Simulation summary

At the DFT-r2SCAN level, In$_{5}$Au$_{2}$Ca [Immm, orthorhombic] shows a principal EFG component V$_{zz}$ at the Au site of -9.83 ×10²¹ V/m² and an Au quadrupolar asymmetry parameter η$_{Q}$ of 0.52. At the DFT-r2SCAN level, InPtRh [P6$_{3}$/mmc, hexagonal] shows a principal EFG component V$_{zz}$ at the Pt site of -4.68 ×10²¹ V/m² and a Pt quadrupolar asymmetry parameter η$_{Q}$ of 0.00. According to DFT-r2SCAN, PtZr$_{5}$ [P4/mmm, tetragonal] has a principal EFG component V$_{zz}$ at the Pt site of -21.1 ×10²¹ V/m² and a Pt quadrupolar asymmetry parameter η$_{Q}$ of 0.00. According to DFT-r2SCAN, Pt$_{4}$PdLa [F$\bar{4}$3m, cubic] has a principal EFG component V$_{zz}$ at the Pt site of -20.6 ×10²¹ V/m² and a Pt quadrupolar asymmetry parameter η$_{Q}$ of 0.00.